First-principles data

La2OSeF2 in R-3m, no. 166, Bi on the Se site, 16.7% Bi
functional: optPBE-vdW
remark: doubtful: the moment doesn't fit the electron count, so bands are partly filled on this k-mesh
total spin moment m_s of the cell: 0.887 μ_B
max. atomic spin moment m_s: 0.281 μ_B

InGa3AlSb5 in Cm, (010) surface, 4.4 Å film
functional: PBEsol
E_surf: 0.5 J/m2

Y5Ir2Ga in Fmmm, no. 69, Hf on the Y site (3-fold site), 1 in 20
functional: HSE06
density of states within about 0.4 eV of the Fermi energy: 0.764 states/eV per atom

ordered In0.75Ga0.25Se0.75S0.25, Cd on the Ga site (next to 1 In, 1 S and 2 Se) in a sheet, 1 in 4
functional: HSE06
remark: doubtful
IP: 6.2 eV